With r2SCAN+SOC, we obtain for hafnium substituting for calcium (HfCa) in CaPd<sub>4</sub>Bi<sub>2</sub> in #136 (1 in 4) (remark: doubtful: it includes the strain energy of another functional's geometry) an energy of substitution of 1.5 eV. Calculations on strontium substituting for yttrium (SrY) in CaY<sub>2</sub>Al<sub>9</sub> in #166 (1 in 8) with PET-OMat-S (machine-learned potential) yield an energy of substitution of 0.9 eV. Calculations on Cr substituting for Zn in ZnV2O6 in C2 (1 in 4) with PBEsol (remark: doubtful: this method may have relaxed the cell to another structure than the given one) yield an energy of substitution of -0.7 eV. Calculations on hafnium substituting for niobium (HfNb) in Sc<sub>2</sub>NbSi<sub>2</sub> in #127 (1 in 6) with MS-B86bl (remark: doubtful: it includes the strain energy of another functional's geometry) yield an energy of substitution of -0.1 eV. With r2SCAN, we obtain for Pt substituting for Ir (next to 6 Ir, 4 Mg and 4 Zr) in MgZr2Ir3 in P4/mmm (1 in 12) an energy of substitution of -0.3 eV. With PET-OMat-S (machine-learned potential), we obtain for Ti substituting for V (site 2 of 3) in ScV3Ru4 in P4/mmm (1 in 12) an energy of substitution of -1.1 eV. Calculations on Cs substituting for K in K2P2O5F2 in C2/c (1 in 8) with r2SCAN+D4 (remark: doubtful: the cell isn't fully relaxed) yield an energy of substitution of 0.3 eV. With MACE-MPA-0 (machine-learned potential), we obtain for Pb substituting for Bi in BiTeO3I in P21/c (1 in 4) (remark: doubtful: it includes the strain energy of another functional's geometry) an energy of substitution of 0.6 eV. With HSE06, we obtain for aluminum substituting for germanium (AlGe) in Ca<sub>2</sub>PtGe<sub>3</sub> in #191 (1 in 12) (remark: doubtful: it includes the strain energy of another functional's geometry) an energy of substitution of 0.3 eV. Calculations on zinc substituting for silver (ZnAg) in chalcopyrite AgAlSe<sub>2</sub> (1 in 10) with r2SCAN+rVV10 yield an energy of substitution of 0.9 eV. With LDA, we obtain for antimony substituting for arsenic (SbAs) in Cu<sub>3</sub>AsSe<sub>4</sub> in #215 (1 in 8) (remark: doubtful: it includes the strain energy of another functional's geometry) an energy of substitution of -0.2 eV. Calculations on niobium substituting for molybdenum (NbMo) (next to 2 Mo and 6 Ta) in Ta<sub>5</sub>Mo<sub>3</sub> in #25 (1 in 12) with r2SCAN+SOC (remark: doubtful: it includes the strain energy of another functional's geometry) yield an energy of substitution of 0.4 eV. Calculations on nickel substituting for platinum (NiPt) in YPt<sub>2</sub>B in #153 (1 in 18) with MACE-MPA-0 (machine-learned potential) yield an energy of substitution of 1.0 eV. With HSE06, we obtain for Cd substituting for Sc in MgY2ScC in P4/mmm (1 in 6) an energy of substitution of 1.1 eV. Calculations on tin substituting for magnesium (SnMg) in MgLa<sub>2</sub>GeO<sub>6</sub> in #148 (1 in 4) with r2SCAN+rVV10 yield an energy of substitution of 7.0 eV. With PBEsol, we obtain for scandium substituting for niobium (ScNb) (3-fold site) in hexagonal perovskite Ba<sub>5</sub>Nb<sub>4</sub>O<sub>15</sub> (1 in 4) an energy of substitution of 3.7 eV. Calculations on Si substituting for Al in TiTa2AlC2 in P63/mmc (1 in 8) with r2SCAN+SOC (remark: doubtful: it includes the strain energy of another functional's geometry) yield an energy of substitution of 0.3 eV. Calculations on chlorine substituting for selenium (ClSe) (site 5 of 7) in Hf<sub>2</sub>Ta<sub>2</sub>Se<sub>7</sub>Te in #6 (1 in 14) with r2SCAN+D3(BJ) yield an energy of substitution of -0.5 eV. With PET-OMAD-S (machine-learned potential), we obtain for magnesium substituting for cadmium (MgCd) (3-fold site) in NaCd<sub>4</sub>As<sub>3</sub> in #166 (1 in 16) an energy of substitution of -0.9 eV. Calculations on Zr substituting for Sc in ScInN2 in Pmc21 (1 in 8) with HSE06 (remark: doubtful: it includes the strain energy of another functional's geometry) yield an energy of substitution of 1.0 eV. With PBEsol, we obtain for Gd substituting for Cd in CdSiP2 in I-42d (1 in 8) an energy of substitution of -0.5 eV. With PBEsol, we obtain for cobalt substituting for nickel (Co<sub>Ni</sub>) (next to 8 Ni and 4 V) in V<sub>4</sub>Ni<sub>5</sub> in #139 (1 in 15) an energy of substitution of 0.2 eV. With HSE06, we obtain for Ca substituting for Lu in LuH3 in P-3c1 (1 in 6) an energy of substitution of 2.2 eV. Calculations on cobalt substituting for iron (CoFe) in monoclinic FeAsO<sub>4</sub> (1 in 8) with r2SCAN (remark: not the ground state) yield an energy of substitution of 1.6 eV.